Computed values

At the DFT-r2SCAN level, lead borophosphate [P3₁21] shows a computed band gap of 5.0 eV.

According to DFT-HSE06, Na₂HgSiTe₄ [I4̄2m] has a computed band gap of 0.8 eV.